WC-type hafnium monosulfide
functional: DFT (r2SCAN)
elongation of the Wulff polyhedron: 1
flatness of the equilibrium crystal shape: 1.068
Wulff area fraction of the main facet family: 34 %
average surface energy γ<sub>avg</sub> of the Wulff particle: 1.76 J m⁻²
E<sub>f</sub> of a 5 nm nanoparticle: -1.453 eV atom⁻¹
sphericity Ψ of the equilibrium particle shape: 0.96

BaSrTi2O6 [P4/mmm]
functional: r²SCAN+rVV10
remark: with most of the surface rearranged
elongation of the Wulff polyhedron: 1.06
flatness of the equilibrium crystal shape: 1
Wulff area fraction of the main facet family: 67 %
average surface energy γ<sub>avg</sub> of the Wulff particle: 1.36 J m⁻²
E<sub>f</sub> of a 5 nm nanoparticle: -3.373 eV atom⁻¹
sphericity Ψ of the equilibrium particle shape: 0.949

hexagonal Ti<sub>2</sub>MoB<sub>6</sub> [P6/mmm]
functional: DFT (r2SCAN)
elongation of the Wulff polyhedron: 1
flatness of the equilibrium crystal shape: 1.05
Wulff area fraction of the main facet family: 95 %
average surface energy γ<sub>avg</sub> of the Wulff particle: 2.359 J m⁻²
E<sub>f</sub> of a 5 nm nanoparticle: -0.693 eV atom⁻¹
sphericity Ψ of the equilibrium particle shape: 0.90

monoclinic CsV<sub>4</sub>S<sub>8</sub> [C2]
functional: DFT (r2SCAN)
remark: with most of the surface rearranged
elongation of the Wulff polyhedron: 1.11

monoclinic calcium hexaborate [P2<sub>1</sub>/c]
functional: DFT (r2SCAN)
elongation of the Wulff polyhedron: 1.031
flatness of the equilibrium crystal shape: 1.25
Wulff area fraction of the main facet family: 55 %
average surface energy γ<sub>avg</sub> of the Wulff particle: 0.66 J m⁻²
E<sub>f</sub> of a 5 nm nanoparticle: -2.671 eV atom⁻¹
sphericity Ψ of the equilibrium particle shape: 0.83

Sc3TiN4 [Cmmm]
functional: DFT (r2SCAN)
elongation of the Wulff polyhedron: 1.04
flatness of the equilibrium crystal shape: 1.003
average surface energy γ<sub>avg</sub> of the Wulff particle: 1.37 J m⁻²
E<sub>f</sub> of a 5 nm nanoparticle: -1.984 eV atom⁻¹
sphericity Ψ of the equilibrium particle shape: 0.81

tetragonal LiSc<sub>3</sub>Te<sub>4</sub> [I4/mmm]
functional: DFT (r2SCAN)
elongation of the Wulff polyhedron: 1
flatness of the equilibrium crystal shape: 1.025
average surface energy γ<sub>avg</sub> of the Wulff particle: 0.35 J m⁻²
E<sub>f</sub> of a 5 nm nanoparticle: -1.248 eV atom⁻¹
sphericity Ψ of the equilibrium particle shape: 0.81

rhombohedral Ba<sub>3</sub>Co<sub>8</sub>Rh<sub>2</sub>O<sub>17</sub> [R-3m]
functional: DFT (r2SCAN)
elongation of the Wulff polyhedron: 1
flatness of the equilibrium crystal shape: 1.05
average surface energy γ<sub>avg</sub> of the Wulff particle: 1.25 J m⁻²
E<sub>f</sub> of a 5 nm nanoparticle: -1.476 eV atom⁻¹
sphericity Ψ of the equilibrium particle shape: 0.96